DFT results

orthorhombic SnPtS2Te2 (Imm2), -1% [010] uniaxial strain
functional: r²SCAN
distance from Sn to its farthest first-shell neighbor: 2.904 Å
average lateral strain: 0.256 %

monoclinic Cd2Sn2PSb3 (C2), +1.2% (001) biaxial strain
functional: r²SCAN
distance from Sn to its farthest first-shell neighbor: 2.847 Å
(001) out-of-plane strain: -1.099 %

monoclinic Cu4SnGeTe6 (Cm), -1% [010] uniaxial strain
functional: r²SCAN
distance from Sn to its farthest first-shell neighbor: 2.860 Å
average lateral strain: 0.281 %

monoclinic SnGe3Se3Te (Pm), -1.2% (001) biaxial strain
functional: r2SCAN+rVV10
distance from Sn to its farthest first-shell neighbor: 2.901 Å
(001) out-of-plane strain: 0.620 %

orthorhombic La3LuCo4Sn2 (Amm2), external pressure of 4.5 GPa
functional: GGA-PBEsol
distance from Sn to its farthest first-shell neighbor: 3.296 Å
volume change: -4.881 %

orthorhombic V4W4Sn (Imm2), external pressure of 2 GPa
functional: r²SCAN
distance from Sn to its farthest first-shell neighbor: 3.266 Å
volume change: -0.887 %

orthorhombic Sn3Si6C (Imm2), +0.5% (001) biaxial strain
functional: r²SCAN
distance from Sn to its farthest first-shell neighbor: 2.567 Å
(001) out-of-plane strain: -0.393 %

triclinic ZnSnGePAs (P1), +2% (001) biaxial strain
functional: r²SCAN
distance from Sn to its farthest first-shell neighbor: 2.708 Å
(001) out-of-plane strain: -0.980 %